Calculated properties

[PBE0-D3(BJ)//ωB97X-D3(BJ)] the gas-phase dissociative electron attachment e⁻ + ZnEtI → ZnEt + I⁻ (remark: not checked against measurements): 0 K thermochemical limit for the reaction = 0.45 eV
[transition-state theory on optB88-vdW//r²SCAN+rVV10] amorphous Al2O3 with 7.2 OH per 100 Å² of surface, reaction C4H7O2* + H* → C3H8 + CO2* at a full inhibitor layer of butanoic acid (bound by nPrCOOH + OH* → C4H7O2* + H2O; 4.5 per nm²), slab cell with a surface area of 1.11 nm² (remark: r2SCAN+rVV10 missed its lab check on layers' densities and losses; a product that is written as adsorbed lies loose; one patch of a glass that a learned potential made; other bonds change too; the loss may only thin the layer; the slab has a lower form; with estimated vibrations): log10 of net reaction events per site per second at 150 °C, disregarding competing reactions = -14.8, log10 of net reaction events per site per second at 250 °C, disregarding competing reactions = -9.4, log10 of net reaction events per site per second at 350 °C, disregarding competing reactions = -5.8, log10 of net reaction events per site per second at 450 °C, disregarding competing reactions = -3.2
[ωB97M-V//ωB97X-D3(BJ)] gas-phase dissociative electron attachment e⁻ + Si(O)MeCl → SiOCl + CH3⁻ (remark: not checked against measurements): 0 K thermochemical limit for the reaction = 3.65 eV
[r²SCAN+rVV10+SOC] Ti on Pt's site in free-standing monolayer 1T-PtSe2 (remark: such values missed their lab check): (+1/0) donor level above the valence band = -0.31 eV, (+1/0) donor level below the conduction band = 1.70 eV, vacuum-aligned ε(+1/0) = -6.06 eV, (0/-1) acceptor level above the valence band = 1.52 eV, (0/-1) acceptor level below the conduction band = -0.12 eV, vacuum-aligned ε(0/-1) = -4.23 eV